Calculated properties

compound  space group  case  measured  functional  remark  result
Au1 Bi2 Pt1  R-3m, no. 166  -  -  DFT-r2SCAN  -  calculated E_gap 0.00 eV
Ba2 N3 V1  Cmcm, no. 63  S incorporated on the N sublattice (6-fold site), 1 in 18  -  TASK  -  total spin magnetic moment of the cell 1 Bohr magnetons; maximum local spin moment 0.378 Bohr magnetons
Ca2AgGa3Ge4  C222  -  -  DFT-PBEsol  doubtful: the k-mesh, or the interpolation on it, may be too coarse  unit cell dimension a 6.230 angstrom; unit-cell parameter b 6.553 angstrom; length of lattice vector c 10.01 angstrom
Ta11 W1(010)  Cmmm, no. 65  13.9 Å film  -  HISS  doubtful: it includes the strain energy of another functional's geometry  γ_surf 2.83 J/m^2
cubic KTaO3  -  Ir incorporated on the Ta sublattice, 1 in 7  KTaO3 (Pm-3m): band gap = 3.5 eV (n-type)  RS-DDH  -  calculated maximum gap around the Fermi energy 1.822 eV; total spin magnetic moment of the cell 2 Bohr magnetons; maximum local spin moment 1.148 Bohr magnetons
Al4 As1 P1 Sb2  I-4, no. 82  neutral Sb vacancy (site 2 of 2), 40-atom cell  -  DFT-PBEsol  -  total spin magnetic moment of the cell 1 Bohr magnetons; maximum local spin moment 0.057 Bohr magnetons
Co2 Cu5(100)  C2/m, no. 12  8.2 Å film  -  r2SCAN+rVV10  -  work function 4.70 eV
Ag1 Ba1 Bi1 Sr1(110)  F-43m, no. 216  5.7 Å film  -  DFT-HSE06  -  EA 2.51 eV
chalcopyrite ZnSiP2  I-42d  Ni substituting for Zn, 1 in 8  -  DFT-r2SCAN  -  unit cell dimension a 5.361 angstrom; length of lattice vector c 10.39 angstrom; ⟨dNN⟩ (dopant site, 4-fold coordination) 2.250 angstrom; atomic volume change ΔΩ/Ω0 -1.091 %
Hf3Ge2  P4/mbm  Pt substituting for Ge, 1 in 12  -  optB88-vdW  doubtful: it includes the strain energy of another functional's geometry  substitution energy -0.35 eV
Mg8Bi  I4/mmm  (100) surface, 9.7 Å film  -  HSEsol+SOC  -  work function 3.56 eV
BaRh2In  R-3m  (10-10) surface, 6.7 Å film  -  PET-OMAD-S (machine-learned potential)  -  γ_surf 1.19 J/m^2